First-principles data

With PBE, we obtain for a (010)-oriented PtPdGe2 surface [P2_1/m] (5.5 Å film) a vacuum work function of 4.5 eV.

With PBEsol, we obtain for a (11-20)-oriented O3-potassium chromium disulfide surface (7.2 Å film) a valence band maximum below the vacuum level of 3.3 eV.

With PBE, we obtain for a (11-20)-oriented hexagonal molybdenum monophosphide surface (11.3 Å film) a vacuum work function of 4.6 eV.

With HSE06, we obtain for a neutral Se-site vacancy (VSe) (next to 3 Sn) in a sheet of HfSn2S4Se2 (27-atom cell) (remark: doubtful) a valence band maximum below the vacuum level of 6.3 eV.

With PBEsol, we obtain for a neutral Co-site vacancy (VCo) in Na2MnCoAs2 [P-4m2] (24-atom cell) (remark: doubtful) an average displacement of first-nearest-neighbor atoms away from the defect site of 0.010 Å and a maximum host-atom displacement of 0.066 Å.

Calculations on the (11-20) surface of BaSrHgAs2 [P3m1] (4.6 Å film) with PBEsol yield a surface energy σ of 0.5 J/m^2.

With r2SCAN+D3(BJ), we obtain for a sheet of In2TeSe [R3m] (3 layers) a cleavage energy Ecl of 0.3 J/m^2.

With RPBE, we obtain for a (100)-oriented Li2Bi2Se3S surface [Imm2] (14.0 Å film) a valence band maximum below the vacuum level of 4.7 eV.